DFT results

chain-C6(ad) → CCCCC(ad) + C(ad) on ruthenium (10-15), chain-C6: a chain of bare carbon atoms
functional: RPBE//rev-vdW-DF2
remark: not checked against measurements
reaction energy (each species adsorbed separately): -0.04 eV

(110) surface of molybdenum carrying 0.9 I per nm² on the terrace, etch step *Mo + *I → MoI(g) (the Mo is an adatom, and takes I from the terrace), 1.12 nm^2 surface supercell
functional: RPBE//r2SCAN+rVV10
remark: not checked against measurements; the open-shell product is less sure
reaction energy (to the separated products): 5.04 eV
desorption energy of the gaseous product: 4.87 eV

elementary step *SiOC(CH3)(CHC(CH3)(O)) → *acac + *Si over Ir(111), acac: acetylacetonate
functional: optB88-vdW//rev-vdW-DF2
remark: not checked against measurements
reaction energy (each species adsorbed separately): 0.30 eV

α-cristobalite SiO2(101) with 4.9 OCH3 per nm², reaction BuSH → SBu* + H* (by S-H scission, opening one of the surface's Si-O bonds; BuSH = butanethiol), 1.63 nm² cell
functional: optB88-vdW//r2SCAN+rVV10
remark: not checked against measurements
reaction energy (from the separated reactants to the adsorbed products, with the surface annealed): 0.96 eV

surface reaction Al(CH3)2F* → Al(CH3)2* + F* on the Al-terminated γ-TiAl(110) surface
functional: rev-vdW-DF2
remark: this method puts whole depositions too far uphill
reaction energy (each species adsorbed separately): 0.58 eV

Si(001)-(2×1):H surface, apart from the reacting sites, reaction Cl* + H* → HCl(g) (recombinative desorption; both atoms leave one Ge atom) with both atoms from the first of two neighbouring top atoms that aren't dimerised (GeH-Cl and GeH-H), periodic surface cell, 2.36 nm²
functional: rev-vdW-DF2//r2SCAN+rVV10
remark: not checked against measurements
reaction energy (to the separated products): 1.23 eV
reaction energy (to the adsorbed products, before desorption): 1.01 eV
desorption energy of the gaseous product: 0.21 eV

NH* → H* + N* on W(110)
functional: optB88-vdW//rev-vdW-DF2
remark: not checked against measurements
reaction energy (each species adsorbed separately): -0.20 eV

bare Rh(111), reaction MoCl5 → MoCl4* + Cl*, 0.99 nm² cell
functional: RPBE//r2SCAN+rVV10
remark: not checked against measurements; its electronic state is in doubt; r2SCAN+rVV10's magnetism here may be an artefact
reaction energy (from the separated reactants to the adsorbed products, with the surface annealed): -2.15 eV

the reaction SiH2I2* → SiH2I* + I* on Si-terminated C54-TiSi2(111)
functional: RPBE//rev-vdW-DF2
remark: not checked against measurements; a pose with a barely broken bond is lower
reaction energy (each species adsorbed separately): -0.84 eV

amorphous HfO2 surface bearing 6.7 OH groups per nm², reaction [C4H9O3P]H* + MoO2Cl2 → [C4H9O3P]MoO2Cl* + HCl at a full inhibitor layer of butylphosphonic acid (bound by BuPO3H2 + OH* → PC4H10O3* + H2O; 3.3 per nm²), simulation cell cross-section 1.19 nm²
functional: optB88-vdW//r2SCAN+rVV10
remark: not checked against measurements; one patch of a glass that a learned potential made
reaction energy (from the separated reactants to the adsorbed products): -0.39 eV